Calculated properties

Q: What does r2SCAN+rVV10 give for Cu3Au (111) bonded to Sc-terminated aluminium diboride-structured ScB2 (11−21)?
A: The interface separation energy is 2.57 J m-2, the min(W_sep, 2γ_metal) is 2.57 J m-2, the equilibrium contact angle is 55 deg and the equilibrium interface separation deq is 1.37 Å.

Q: What does r2SCAN+rVV10 give for the P63/mmc Tc (0001)/P-3m1 MgCl2 (0001) interface?
A: The shortest interfacial contact distance is 3.28 Å and the interface dipole is 1.10 eV.

Q: What does r2SCAN+rVV10 with HSE06 band edges give for the I-42m Cu2CdGeTe4 (001)/Fm-3m K2O (110) heterojunction?
A: The valence band lineup (Cu2CdGeTe4 measured from K2O) is 0.94 eV and the conduction band lineup (Cu2CdGeTe4 measured from K2O) is -1.75 eV.

Task: estimate the r2SCAN+rVV10 result for the P3121 GaAsO4 (0001)/P63/mmc MoS2 (0001) interface.
Answer: work of separation per unit area 0.30 J m-2 and shortest interfacial contact distance 2.85 Å